Within r²SCAN, BaW4N6 [Pmm2] is found to have a ΔH_f of -0.75 eV per atom.
Within r²SCAN+rVV10, the (102) surface of MgCs3I5 [I4/mcm] is found to have a surface formation energy of 0.23 J m⁻².
Within HSE, CdZnTeSe [R3m] is found to have a computed minimum direct band gap of 1.65 eV.
Within r²SCAN+rVV10, GeNb2MoS6 [P63/mcm] is found to have a ΔH_f of -1.04 eV per atom.
Within r²SCAN+rVV10, WTeSe [Pnnm] is found to have a calculated density of 9.30 g/cm3, a decomposition energy (negative if stable) of 29 meV atom⁻¹ and a cohesive energy per atom of 4.87 eV per atom.
CaSb2Te4 [R-3m] was studied in HSE, where its computed minimum direct band gap equals 0.88 eV and its computed SOC-corrected band gap equals 0.52 eV.
NbTlF8 [P-1] was studied in HSE, where its computed minimum direct band gap equals 4.56 eV and its computed SOC-corrected band gap equals 4.51 eV.
Ga5Co2LiK [I4/mcm] was studied in GGA-PBEsol, where its calculated density equals 5.32 g/cm3, its decomposition energy (negative if stable) equals 253 meV atom⁻¹ and its DOS at E_F equals 0.64 per eV per atom.